Calculated properties

Crystal  Space group  Theory  Remark  Conduction-band effective mass [m₀]
Sn3SiO8  C2  GGA-PBEsol  -  0.60
ordered Cs$_{0.5}$Na$_{0.5}$Cl  P4/nmm  WC  -  0.42
MgGa4P4S  R3m  GGA-PBEsol  -  0.18
Ga1 Li1 O4 Zn2  I-42m  r²SCAN  -  0.30
InGa3Al3Sb7  R3m  r²SCAN  doubtful: the gap is so narrow that the bands may be inverted  0.04
Ca2MgS3  Immm  rev-vdW-DF2  doubtful  0.44
K2 Na2 S3 Se1 Zr1  Cm  GGA-PBEsol  -  0.67
Au2 Hg1 S3 Se1 Si1  Cm  GGA-PBEsol  doubtful: it relaxed to a cell whose proportions differ from the given one's by over 8%  0.28
CsCuCl2  P4/nmm  DFT-LDA  -  0.52
Ga1 In1 Se3 Te1 Zn1  P1  rMGGAC  -  0.22
As1 Br6 Li2 Rb1  R-3  GAM  -  0.86
ordered CdTe$_{0.75}$Se$_{0.25}$  P-43m  SCAN  -  0.08
ordered Hg$_{0.5}$Zn$_{0.5}$S  Pmn2$_1$  r2SCAN-L  -  0.10
Pt1 S6 Ti1 Zr1  P3m1  MGGAC  -  1.02
Cl6 Li1 Na1 Sn2  R3  MS0  -  1.15
Be1 Cd2 S2 Te1  I-4m2  r2SCAN+rVV10  -  0.17
As4 Ga7 P2 Sb1  R3m  HSE  -  0.08
B3 In1 N4  Cm  OFR2  -  0.35
Au3NbSe3Te  R3m  r2SCAN+D3(BJ)-ATM  -  0.27
O3 S3 Sc4  C2  GGA-PBEsol  -  0.63
B2 Ca1 O4  Cccm  HSE  -  1.05
ZnCd5S4Te2  P1  GGA-PBEsol  -  0.08
Cd1 Hg1 S8 Sb4  C2/m  r2SCAN+rVV10  -  0.30
Cd5ZnS4Se2  Pmm2  BEEF-vdW  -  0.10